the reaction SiHCl* → SiH* + Cl* on Co(0001) by rev-vdW-DF2 (remark: not checked against measurements) → reaction energy E_rxn, non-interacting separate adsorbates -0.56 eV
As_Se in free-standing monolayer 2H-MoSe2 by HSE06 → thermodynamically stable charge state with the Fermi level at mid-gap -1 e, most positive thermodynamically stable charge 0.00 e, minimum stable defect charge q_min -1 e